* La$_{23}$O$_{48}$Ru in Pm: PBE0 enthalpy of formation -2.90 eV atom⁻¹
* BaGeIrNSc$_2$Th in P4/nmm: r2SCAN enthalpy of formation -1.19 eV atom⁻¹
* O$_3$Rb$_2$Th in C2/m: r2SCAN+rVV10 enthalpy of formation -2.79 eV atom⁻¹
* O$_6$PdSe$_2$ in P-3: r2SCAN+rVV10 enthalpy of formation -0.62 eV atom⁻¹
* Cl$_5$H$_2$K$_3$Mn$_2$ in Immm: r2SCAN+rVV10 enthalpy of formation -1.53 eV atom⁻¹
* CsSbSc$_2$Te$_3$Zr in R3m: r2SCAN enthalpy of formation -1.20 eV atom⁻¹
* FeAl3Sb4 in P-4m2: r2SCAN enthalpy of formation -0.07 eV atom⁻¹
* ordered Ga$_{1.5}$Al$_{5.5}$O$_9$ in R32, non-spin-polarized: r2SCAN+rVV10 enthalpy of formation -2.95 eV atom⁻¹